Simulation summary

The reaction O-Hf(MeCp)2(OMe)* + H2O → O-Hf(MeCp)(OH)(OMe)* + MeCpH (co-reactant's ligand exchange; following O-H* + Hf(MeCp)2Me(OMe) → O-Hf(MeCp)2(OMe)* + CH4; the grafted Hf is bonded to one O of the surface) on α-cristobalite SiO2(101) surface with a single-silanol density of 4.9 nm⁻² (surface supercell of 1.63 nm²) was studied in transition-state theory on RPBE//r2SCAN+rVV10 (remark: r2SCAN+rVV10 missed its lab check on barriers; a higher saddle may lie on the way), where its log10 k_ads→TS (k in s⁻¹) at 300 °C equals 4.9 and its log10 k_ads→TS (k in s⁻¹) at 400 °C equals 6.1.
Within transition-state theory on rev-vdW-DF2//r2SCAN+rVV10, the reaction GeH3SiH3(g) + H* → SiH3* + GeH4(g) (exchange with a surface group; the two bonds swap partners) at a surface Ge atom next to Ge on 2×1-reconstructed silicon (001) surface passivated with hydrogen (simulation cell of area 2.36 nm²) (remark: not checked against measurements) is found to have a log10 surface reaction rate constant (s⁻¹, from the adsorbed state, 800 °C) of 4.1.
Within transition-state theory on rev-vdW-DF2//r2SCAN+rVV10, the reaction SiH2* → Si* + H2(g) (elimination from an adsorbed fragment; the group's H leaves with one of its own H atoms) bridging the two atoms of one dimer (Si and Si) on H/Si(001)-(2×1), H-covered everywhere but the reaction site (surface supercell of 2.36 nm²) (remark: not checked against measurements; a higher saddle may lie on the way) is found to have a log₁₀ of the first-order rate constant for barrier crossing at 400 °C, in s⁻¹ of 1.3, a log₁₀ of the first-order rate constant for barrier crossing at 600 °C, in s⁻¹ of 4.3, a log₁₀ of the first-order rate constant for barrier crossing at 800 °C, in s⁻¹ of 6.1 and a log₁₀ of the first-order rate constant for barrier crossing at 1000 °C, in s⁻¹ of 7.4.
The reaction AsH2C(CH3)3(g) → AsHC(CH3)3* + H* (dissociative adsorption) at the two atoms of one dimer (bare Ge and bare Ge) on clean Ge(001)-2×1 (2.56 nm² cell) was studied in transition-state theory on HSE06-D3(BJ)//r2SCAN+rVV10 (remark: r2SCAN+rVV10 missed its lab check on barriers), where its log10 k_ads→TS (k in s⁻¹) at 300 °C equals 6.1, its log10 k_ads→TS (k in s⁻¹) at 400 °C equals 7.1 and its log10 k_ads→TS (k in s⁻¹) at 500 °C equals 7.8.
The etch step (*N)SiF3 + HF(g) + NH3(g) → *NH + NH3(g) + SiF4(g) (HF breaking the last Si-N back bond, with NH3 as the proton's relay; once the site has reacted with 2 HF; the site also has a dative bond) on β-Si3N4(0001) surface with 6.0 NH2 and 6.0 NH groups per nm² (cell area 1.50 nm²) was studied in transition-state theory on ωB97M-V//r2SCAN+rVV10 with a CCSD(T) cluster correction (remark: r2SCAN+rVV10 missed its lab check on barriers; the reference surface relaxed to a lower form), where its log10 k_ads→TS (s⁻¹) at 25 °C, adsorbed state as reactant equals -3.7, its log10 k_ads→TS (s⁻¹) at 250 °C, adsorbed state as reactant equals 3.1 and its log10 k_ads→TS (s⁻¹) at 600 °C, adsorbed state as reactant equals 6.8.
Within transition-state theory on ωB97M-V//r2SCAN+rVV10, the reaction N-H* + HfCl4 → N-HfCl3* + HCl (first ligand exchange) on NH2/H-terminated GaN(10-10), with one NH2 per surface Ga and one H per surface N (surface supercell of 0.99 nm²) (remark: r2SCAN+rVV10 missed its lab check on barriers; a higher saddle may lie on the way; the products lie above the transition state) is found to have a log10 k_ads→TS (k in s⁻¹) at 100 °C of -1.3, a log10 k_ads→TS (k in s⁻¹) at 200 °C of 1.5, a log10 k_ads→TS (k in s⁻¹) at 300 °C of 3.4 and a log10 k_ads→TS (k in s⁻¹) at 400 °C of 4.7.
Within transition-state theory on r2SCAN+rVV10, the ligand transfer F* + SnCl4 → Cl* + SnFCl3, which hands Cl to a top Ga atom (originally bonded to 3 F and 2 O) on fluorinated β-Ga2O3(010), with 11.6 F per nm² (1.37 nm² cell) (remark: this method missed its lab check on barriers; a higher saddle may lie on the way; a lower path may exist; the barrier may be largely the molecule's release from another site; the products lie above the transition state; the surface is metastable, as it has a lower form) is found to have a log10 k_ads→TS (s⁻¹) at 150 °C, adsorbed state as reactant of 5.3, a log10 k_ads→TS (s⁻¹) at 250 °C, adsorbed state as reactant of 6.7 and a log10 k_ads→TS (s⁻¹) at 350 °C, adsorbed state as reactant of 7.7.
Within transition-state theory on r2SCAN+rVV10, the reaction PH3(g) → PH2* + H* (dissociative adsorption; PH2 goes to the Si atom and H to the Sb atom) at the two atoms of one dimer (bare Si and bare Sb) on 2×1-reconstructed clean Si(001) (surface supercell of 2.36 nm²) (remark: this method missed its lab check on barriers; the adsorbed state is at another site) is found to have a log10 k_ads→TS (k in s⁻¹) at 400 °C of 2.6, a log10 k_ads→TS (k in s⁻¹) at 600 °C of 4.9, a log10 k_ads→TS (k in s⁻¹) at 800 °C of 6.4 and a log10 k_ads→TS (k in s⁻¹) at 1000 °C of 7.4.